## gallium zinc oxide (amorphous, 2 Ga per 1 Zn), Ga atom (bonded to 4 O; 2.99 Å from the defect) at an O vacancy holding two H (charge +2; as one H on metal and a hydroxyl; the missing O was bonded to 2 Ga and 1 Zn; nearest metals Ga at 1.8 Å, Ga at 1.9 Å, Zn at 3.2 Å, Ga at 3.4 Å and Ga at 3.5 Å)
LAK on r²SCAN geometries results
remark: such values missed their lab check; a learned potential made the glass
⁷¹Ga QCC (C_Q): -28.8 MHz

## gallium zinc oxide (amorphous, 5 Ga per 1 Zn), Ga atom (bonded to 4 O at 1.82 to 1.86 Å) (the 2nd highest in coupling of 3 such), defect-free, quenched sample 3
HSE06 on r²SCAN geometries results
remark: such values missed their lab check; a learned potential made the glass; the sign means little, as η is near 1
⁷¹Ga QCC (C_Q): 15.1 MHz

## gallium zinc oxide (amorphous, 1 Ga per 1 Zn), Ga atom (bonded to 4 O; 3.59 Å from the defect) at interstitial H (charge -1; as a hydroxyl; nearest metals Ga at 2.5 Å, Zn at 2.6 Å, Zn at 2.7 Å, Ga at 2.7 Å and Ga at 3.6 Å)
LAK on r²SCAN geometries results
remark: such values missed their lab check; a learned potential made the glass; metals trap two of the electrons; includes a lasting rearrangement of the glass
⁷¹Ga QCC (C_Q): -16.3 MHz

## gallium zinc oxide (amorphous, 1 Ga per 2 Zn), Ga atom (bonded to 4 O at 1.83 to 1.87 Å), defect-free, quenched sample 7
DFT-r2SCAN results
remark: such values missed their lab check; a learned potential made the glass
⁷¹Ga QCC (C_Q): -7.2 MHz
ηQ: 0.24

## indium gallium oxide (amorphous, 1 In per 5 Ga), Ga atom (bonded to 4 O; 3.83 Å from the defect) at an O vacancy holding one H (charge +1; as H on metal; the missing O was bonded to 1 In and 2 Ga; nearest metals Ga at 1.7 Å, In at 2.1 Å, Ga at 2.3 Å, Ga at 3.2 Å and Ga at 3.4 Å)
DFT-r2SCAN results
remark: such values missed their lab check; a learned potential made the glass
⁷¹Ga QCC (C_Q): -24.5 MHz
ηQ: 0.30

## amorphous In-Ga-Zn-O (In:Ga:Zn = 5:1:3), Ga atom (bonded to 4 O; 2.92 Å from the defect) at interstitial H (charge -1; as H on metal; nearest metals Zn at 1.7 Å, In at 1.9 Å, Zn at 2.5 Å, Ga at 2.9 Å and In at 3.2 Å)
LAK on r²SCAN geometries results
remark: such values missed their lab check; a learned potential made the glass; usually not the lowest form at this charge
⁷¹Ga QCC (C_Q): 9.4 MHz

## Ga2O3 in the amorphous state, Ga atom (bonded to 5 O; 2.62 Å from the defect) at interstitial H (charge +1; as a hydroxyl; nearest metals Ga at 2.4 Å, Ga at 2.4 Å, Ga at 2.6 Å, Ga at 2.7 Å and Ga at 3.4 Å)
HSE06 on r²SCAN geometries results
remark: such values missed their lab check; a learned potential made the glass
⁷¹Ga QCC (C_Q): -24.2 MHz

## indium gallium oxide (amorphous, 1 In per 2 Ga), Ga atom (bonded to 4 O; 3.89 Å from the defect) at interstitial H (charge -1; as H on metal; nearest metals Ga at 1.7 Å, In at 1.9 Å, In at 2.4 Å, Ga at 2.9 Å and Ga at 3.4 Å)
HSE06 on r²SCAN geometries results
remark: such values missed their lab check; a learned potential made the glass; usually not the lowest form at this charge; the sign means little, as η is near 1
⁷¹Ga QCC (C_Q): -12.3 MHz